We ran r²SCAN+rVV10 on the reaction WF6 → WF5* + F* at a full inhibitor layer of acetic acid (bound by AcOH + NH2* → C2H3O2* + NH3; 4.3 per nm²), less one molecule per cell, on amorphous Si3N4 with 4.3 NH2 and 4.3 NH per nm² (1.16 nm² cell) (remark: one patch of a glass that a learned potential made; the slab has a lower form) and found that its d_TS(W–N), reacting atoms is 2.02 Å, its d_TS(F–Si), reacting atoms is 1.83 Å, its d_TS(W–F), reacting atoms is 2.17 Å and its d_TS(N–Si), reacting atoms is 2.16 Å.